Calculated properties

gaseous C5F7 (SMILES F[C]1C(F)=C(F)C(F)(F)C1(F)F); ωB97M-V//ωB97X-D3(BJ) (remark: not checked against measurements); AIE 8.58 eV
wurtzite LiI, 180° domain wall, (10-10) wall plane, the zigzag inversion boundary IDB*; DFT-PBEsol (remark: not checked against measurements); domain wall energy per unit area 22.7 mJ/m²; Peierls barrier of the domain wall per unit area 56.7 mJ/m²; polarization change across the domain wall 44.6 μC/cm²
sodium interstitial in amorphous Si4O5N2, charge 0, mean over cells' lowest sites; DFT-r2SCAN (remark: a learned potential made the glass; charge or spin leaves the guest in some cells); net Bader charge of Na 0.91 e; M_tot 1 μB
CH3CH(ads) → CH3(ads) + CH(ads) on Rh(111); r2SCAN+rVV10//rev-vdW-DF2 (remark: not checked against measurements; the slab's lower magnetic state isn't used); surface reaction energy ΔE, each adsorbate in its own cell -0.31 eV
CH3C(C)CHC(CH2)CH2* → CH3C(C)CC(CH2)CH2* + H* on Ru(10-15); harmonic transition-state theory on RPBE//rev-vdW-DF2; log10 of the forward rate coefficient in s⁻¹ at 200 °C 6.1; log10 of the forward rate coefficient in s⁻¹ at 300 °C 7.4; log10 of the forward rate coefficient in s⁻¹ at 400 °C 8.4; 300 °C reverse rate constant per site at unit coverages, log10(k/s⁻¹) 6.9
tungsten disilicide (WSi2) (I4/mmm), off-center H_Si; r2SCAN + defect scattering theory (remark: not checked against measurements; only the initial slope, as a whole at.% may add far less; may not be converged with the cell's size); direction-averaged residual resistivity per atomic percent in the dilute limit 97.3 μΩ cm per at.%; dilute-limit defect resistivity per at.% for current along a 98.4 μΩ cm per at.%; c-axis residual resistivity per atomic percent in the dilute limit 95.1 μΩ cm per at.%
carbon (C) (Fd-3m), in shear on (111) along [-1-12], other stresses relaxed; DFT-r2SCAN; d(C–C) (most elongated C–C bond, shear strain γ = 17.5%) 1.586 Å; d(C–C) (most elongated C–C bond, shear strain γ = 21%) 1.611 Å; d(C–C) (most elongated C–C bond, shear strain γ = 24.5%) 1.648 Å; d(C–C) (most elongated C–C bond, shear strain γ = 26.2%) 1.680 Å; d(C–C) (most elongated C–C bond, shear strain γ = 27.1%) 1.698 Å; d(C–C) (most elongated C–C bond, shear strain γ = 27.6%) 1.710 Å
the gas-phase ion-pair formation e⁻ + CF3CH=CF2 → CF2=CH⁻ + CF3⁺ + e⁻, parent molecule: 1,1,3,3,3-pentafluoropropene; ωB97M-V//ωB97X-D3(BJ) (remark: not checked against measurements); thermodynamic threshold (T = 0 K) 11.80 eV
bulk hexagonal (wurtzite) ZnO, stress-free; HSE06 on r2SCAN+rVV10 geometries (remark: not checked against measurements); theoretical E_gap 2.55 eV
hydroxylated rutile SnO2(110), with 4.7 terminal OH and 4.7 bridging OH per nm², after replacing 7.0 OH per nm² by Cl, reaction OH(surface) + 1/2 Cl2(g) → Cl(surface) + 1/2 O2(g) + 1/2 H2(g), 1.29 nm² cell; HSE06//r2SCAN+rVV10 (remark: not checked against measurements; sensitive to the slab's thickness); ΔEr averaged over coverage from 0 to this value 1.52 eV
aqueous cleavage of the Zn-O bond of Zn(OH)(H2O)2-OZn(OH)(H2O)2 (a cluster model of an oxide of In, Ga, Zn or Sn, such as IGZO or ITO) by Cl⁻, 3 further explicit waters, etchant at 1 mol/L, an alternative to the lowest path found, a path on which the metal first binds the new group; ωB97M-V/SMD//B3LYP-D4 (remark: this method missed its lab check; rough, as a constrained structure stands in for a saddle; the metal has fewer neighbors than in many solids, so may react far more easily than its film; the metal may hold too few waters; ωB97M-V's barriers on metals are below measured ones; forms with a further bridge, which can be much lower, were left out); ΔG‡ at 25 °C (maximum rise in G from the reactants or any prior minimum) 53.7 kJ/mol
an isolated pair of neutral Be and Cs atoms, lowest electronic state found; scalar-relativistic r2SCAN; energy of the highest occupied orbital at an internuclear distance of 1.5 Å -3.17 eV; energy of the highest occupied orbital at an internuclear distance of 1.6 Å -3.12 eV; energy of the highest occupied orbital at an internuclear distance of 1.8 Å -2.99 eV; energy of the highest occupied orbital at an internuclear distance of 2 Å -2.83 eV; energy of the highest occupied orbital at an internuclear distance of 2.2 Å -2.58 eV; energy of the highest occupied orbital at an internuclear distance of 2.4 Å -2.29 eV
wurtzite-structure AlN containing 16.7 at.% magnesium and 16.7 at.% zirconium relative to total cations, (0001) film at -2% biaxial strain, one quasi-random Al32Mg8Zr8N48 cell; r2SCAN+rVV10; volume per cation site 22.47 Å^3; ratio of the c to the a lattice parameter 1.616; u_avg (wurtzite internal parameter) 0.3817; mean in-plane stress (tensile positive) -6.9 GPa
aluminum nitride (AlN) (P63mc), ordered alloy with Fe substituting for 1 of 8 Al atoms, wurtzite structure, neutral Al7FeN8 cell of symmetry P3m1, in tension along [0001], other stresses relaxed; RPBE; true tensile stress σ at ε = 15% 34.1 GPa; true tensile stress σ at ε = 16.2% 33.9 GPa; true tensile stress σ at ε = 17.5% 32.2 GPa
N-bound H⁺ at the 180° (10-10) DW in wz-AlN, the zigzag inversion boundary IDB*, charge +1, one defect per 93 Å² of wall; LDA on r2SCAN+rVV10 geometries (remark: not checked against measurements; the defect partly reverses its neighbours; uncorrected for its images' field, which can attract the wall); defect–wall interaction energy, with attraction counted as positive 0.573 eV; unsigned energy difference of the defect between the two domains 0.000 eV
near-interface N dangling bond back-bonded to three Ga atoms in Al2SiO5/GaN(0001), 1.1 Å into the GaN from interface 2, the N face, (000-1), of GaN against Al2SiO5, total charge 0, reaction: N• + H2 → N-H + H; DFT-HSE06 (remark: one path at one site in one model; the released atom ends up bonded, not free; a doubtful saddle; no saddle lies above both ends; not checked against measurements); relative energy of the transition state (zero: separated neutral dangling bond and H2 gas molecule) 0.75 eV
reaction SiCl2OCH(CH2N(CH3)2)(CH3)* → dmap* + SiCl2* on Ni/Si-terminated NiSi(010) (axes b < a < c), dmap: 1-dimethylamino-2-propoxide; r2SCAN+rVV10//rev-vdW-DF2 (remark: not checked against measurements; the surface itself rearranges); surface reaction energy ΔE, each adsorbate in its own cell -0.43 eV
a-SiO2 (4.1 OH/nm²), reaction O-H* + Ru(tmm)(CO)3 → O-Ru(CO)3(tmm·H)* (Ru(tmm)(CO)3 = tricarbonyl(trimethylenemethane)ruthenium) at a full inhibitor layer of trimethoxy(propyl)silane (bound by Si(nPr)(OMe)3 + H* → SiC5H13O2* + CH4O; 2.8 per nm²), less one molecule per cell,, 1.45 nm² cell; r2SCAN+rVV10 (remark: not checked against measurements; one patch of a glass that a learned potential made; the slab has a lower form); adsorbed-product state energy with respect to the isolated reactants -0.36 eV
amorphous phase of InGaZnO4 (270 K/ps quench), In atom (bonded to 6 O at 2.09 to 2.35 Å), defect-free, quenched sample 6; r2SCAN with semicore states (remark: such values missed their lab check, which had only other elements; a learned potential made the glass); quadrupole coupling constant C_Q of ¹¹⁵In 231 MHz
Si-O bond scission in Si(OSiH3)2(CH3)-OSiH3 (low-k OSG cluster model) by aqueous HF in the presence of HCl, 3 further explicit waters, etchant at 1 mol/L, its parts already together, associative path; PBE0-D3(BJ)/SMD//B3LYP-D4 (remark: this method missed its lab check; the change with temperature is unreliable); base-10 logarithm of the per-bond Eyring rate in s⁻¹ at 80 °C and a pre-associated etchant concentration of 1 mol L⁻¹ -1.4
elementary step Mo(NH3)Br2* → Mo(HBr)(NH2)Br* on β-Mo2N(001) with Mo/N termination; optB88-vdW//rev-vdW-DF2 (remark: this method puts whole depositions too far uphill); surface reaction energy ΔE, each adsorbate in its own cell 1.40 eV
monoclinic (P21/c) HfO2, clamped to the polar phase's (011) plane at -1% biaxial strain, in its own lowest orientation; DFT (LDA) (remark: not checked against measurements); shortest pseudocubic lattice parameter 5.057 Å; intermediate edge length of the pseudocubic cell 5.131 Å; largest pseudocubic lattice parameter 5.323 Å
amorphous In-Ga-Zn oxide (In:Ga:Zn = 2:1:2), 11 O atoms (those within 4 Å of the defect) at an O vacancy (charge +2; the missing O was bonded to 2 In and 1 Zn; nearest metals In at 2.3 Å, In at 2.4 Å, Zn at 2.8 Å, In at 2.8 Å and In at 3.1 Å); DFT-r2SCAN (remark: not checked against measurements; a learned potential made the glass; without the cell's charged background, about 0.2 eV higher per unit of positive charge); average initial-state O 1s BE shift vs. the same atoms in the defect-free cell 0.23 eV
layered hexagonal Ga0.75Sc0.25N (held flat) where O fills 6.25% of the anion sites and compensating vacancies fill 2.08% of the cation sites, stress-free, one quasi-random Ga35Sc12N45O3 cell; DFT (LDA) (remark: not checked against measurements); ΔE relative to wurtzite 227.0 meV per formula unit